Calculated properties

| compound | space group | functional | volume [Å³/atom] |
|---|---|---|---|
| LaCoGa5 | P4/mmm, no. 123 | HSE03 | 18.5 |